Computed values

[LC-ωPBE] TiZrGe2O8 [Cm], neutral hydrogen interstitial defect, calculated in a cell of 36 atoms (remark: doubtful): theoretical largest energy gap near the Fermi level = 7.377 eV
[DFT-PBEsol] Pd4Ru4Sb3As [P-43m]: density of states N(E) averaged over approximately E_F ± 0.4 eV = 0.578 states/eV per atom, G_H = 53.38 GPa, Young's modulus (Voigt–Reuss–Hill average) = 145.2 GPa, ω_max(Γ) of the simulation cell = 251.0 1/cm, ΔH_mix relative to RuPdSb (F-43m) and RuPdAs (F-43m) = 5.301 meV per atom, Poisson's ratio from the Hill-averaged bulk and shear moduli = 0.360
[PBEsol+DMFT] NiMn2Cr (110) [P4/mmm], 8.2 Å thick: theoretical VBM–CBM gap = 0.0 eV
[rVV10] Sn2TiS4Te2 [Cm]: mean Ti–neighbor distance (5 nearest neighbors) = 2.484 angstrom, mean Sn–neighbor distance (5 nearest neighbors) = 2.782 angstrom
[DFT-PBEsol] Mn5WTi4 (110) [P4/mmm], 8.3 Å thick: workfunction = 4.7 eV
[r²SCAN+D3(BJ)] Li2K2SeTe [P4mm], antimony-for-tellurium substitution, 1/4 substitution: total magnetic moment per cell = 1 μB, largest on-site spin moment = 0.384 μB
[DFT-r2SCAN] ZrCd [P4/nmm], (100) surface, 9.2 Å film: ⟨d_NN⟩ = 2.980 angstrom, distance between the top and bottom atomic planes of the slab = 7.630 angstrom, shortest nearest-neighbor distance = 2.884 angstrom
[DFT (LDA)] Rh6In3B2Sn2 [P-62m], neutral indium antisite on the tin site, vs. pure elements, 26 atoms/cell (remark: doubtful: it includes the strain energy of another functional's geometry): energy of formation = 0.4 eV
[CHGNet 0.3.0 (machine-learned potential)] RhU2C2 (001) [I4/mmm], 6.2 Å thick: E_surf = 1.6 J/m²
[DFT-PBEsol] MoHfN2 (010) [Pnma], 6.0 Å thick: E_surf = 2.5 J/m²
[DFT-r2SCAN] SnInAg5 [P4/mmm], antimony-for-tin substitution, 1/4 substitution (remark: doubtful): substitutional energy = -0.1 eV
[HISS] Pt2CuZn [P4/mmm]: density of states N(E) averaged over approximately E_F ± 0.4 eV = 0.260 states/eV per atom
[DFT-r2SCAN] Pd3Ge [I4/mcm], neutral Ge vacancy, 32-atom cell, Ge-rich: energy of formation = 2.7 eV
[DFT-r2SCAN] ruthenium monoboride [P63/mmc]: length of lattice vector a = 2.855 angstrom, cell length c = 5.744 angstrom, mass per unit volume = 9.164 g cm⁻³, ⟨d_NN⟩ = 2.186 angstrom, shortest nearest-neighbor distance = 2.186 angstrom
[DFT (LDA)] MoCrF6 [R-3], neutral molybdenum antisite on the chromium site, calculated in a cell of 32 atoms: theoretical largest energy gap near the Fermi level = 0.581 eV, theoretical occupied-unoccupied gap = 0.581 eV
[DFT-PBEsol] β-GaCo, beryllium-for-gallium substitution, 1/16 substitution: density of states N(E) averaged over approximately E_F ± 0.4 eV = 0.576 states/eV per atom
[r²SCAN+SOC] Sn2Au2CuAg (110) [Cmme], 5.3 Å thick (remark: doubtful: it includes the strain energy of another functional's geometry): E_surf = 0.6 J/m²
[r²SCAN+SOC] BiPd6Zr [P4/mmm], antimony-for-bismuth substitution, 1/4 substitution: density of states N(E) averaged over approximately E_F ± 0.4 eV = 0.397 states/eV per atom
[DFT-HSE06] americium trichloride (0001) [P63/m], 8.2 Å thick (remark: doubtful): electron affinity (EA) = 5.4 eV
[DFT-HSE06] KNa2Au3P2 [R-3m]: theoretical VBM–CBM gap = 0.9 eV
[CAM-B3LYP] Sr2OsH6 [Fm-3m], neutral Os interstitial, 72-atom cell: theoretical occupied-unoccupied gap = 2.801 eV, total magnetic moment per cell = 1.998 μB, largest on-site spin moment = 1.302 μB
[BLYP] CuYbAs2 (100) [P4/nmm], 3.9 Å thick (remark: 4f levels left out): theoretical VBM–CBM gap = 0.0 eV
[mBEEF] Al6P5Sb [C2], neutral phosphorus antisite on the aluminum site (site 2 of 3), vs. pure elements, 36 atoms/cell (remark: doubtful: it includes the strain energy of another functional's geometry): energy of formation = 3.3 eV
[DFT-r2SCAN] Y2CaTe3 (11-20) [P-3m1], 10.9 Å thick: density of states N(E) averaged over approximately E_F ± 0.2 eV = 0.545 states/eV per atom